MS-PBEl run on D024 TiPt3 [P63/mmc], point defect Na(Pt) (site 1 of 2), doped with 8.33% sodium (remark: doubtful: the average over energy may be far from the value at the Fermi level itself, and can even change the other way) finished: electronic density of states near the Fermi level (within about 0.4 eV) = 0.466 states/eV per atom
PBEsol+DMFT run on TiPtCuAl [F-43m] finished: largest persistent d-electron local moment in the paramagnet = 0.091 μB, largest instantaneous d-shell moment m_inst = 1.607 μB, quasiparticle mass renormalization = 1.109
MACE-MPA-0 (machine-learned potential) run on YbNi2P2 [I4/mmm] finished: atomic volume = 14.0 Å³/atom
MACE-MPA-0 (machine-learned potential) run on Ti5Nb3C4 [Cm], neutral point defect v(C) (site 3 of 3), 24-atom supercell, referenced to the pure elements finished: energy of formation = 2.51 eV
BLYP run on Sc2Ir3Zn [P-3m1], (10-10) surface, 11.5 Å film finished: workfunction = 3.05 eV
r2SCAN run on ordered Ta0.5Nb0.5N [P-3m1], point defect S(N), doped with 5.56% sulfur finished: electronic density of states near the Fermi level (within about 0.4 eV) = 0.293 states/eV per atom
PET-OMat-S (machine-learned potential) run on TiMnRhGe [F-43m] finished: polycrystalline shear modulus in the Voigt-Reuss-Hill approximation = 103.1 GPa, Young's modulus (Voigt–Reuss–Hill average) = 262.1 GPa, second-order elastic constant C11 = 339.1 GPa, second-order elastic constant C12 = 116.8 GPa, second-order elastic constant C44 = 98.07 GPa, Hill-averaged Poisson ratio = 0.271
HSE12s run on Cd4SSe3 [C2/m], (010) surface, 3.9 Å film finished: theoretical smallest direct gap = 1.800 eV
vdW-DF run on MoMnIrSi [F-43m], (110) surface plane, 8.4 Å thick film (remark: doubtful) finished: electronic density of states near the Fermi level (within about 0.2 eV) = 0.695 states/eV per atom, electron spin polarization in an energy window around EF = 12.66 %, largest atomic spin magnetic moment = 3.330 μB
HSE06 run on Pd2AgZn6 [P-62m], (10-10) surface, 19.2 Å film finished: workfunction = 4.56 eV
PET-MAD-S 1.6 (machine-learned potential) run on ordered Cs0.5Rb0.5CdP [P-3m1], (11-20) surface plane, 8.8 Å thick film finished: surface energy γ = 0.45 J/m^2
r²SCAN+D3(BJ) run on BiAs3S6 [P21/m] finished: theoretical max. energy gap near EF = 1.005 eV, theoretical E_LUMO − E_HOMO = 1.005 eV
PBEsol run on MnCu3Al4 [P4/mmm] finished: magnetic moment per atom = 0.15 μB per atom
HSE06 run on ordered Ba0.5Sr0.5Ge [Pmc21], (010) surface plane, 12.5 Å thick film finished: electronic density of states near the Fermi level (within about 0.2 eV) = 0.567 states/eV per atom
PBEsol run on Na2CdSiSe4 [I-4] finished: second-order elastic constant C13 = 26.20 GPa, second-order elastic constant C33 = 22.64 GPa, second-order elastic constant C44 = 13.64 GPa, Hill-averaged Poisson ratio = 0.386, polycrystalline longitudinal sound velocity = 3.012 km s⁻¹, speed of sound (shear waves, polycrystal) = 1.297 km s⁻¹
HISS run on Zr8Sn [I4/mmm], (110) surface plane, 20.4 Å thick film finished: theoretical E_gap = 0.00 eV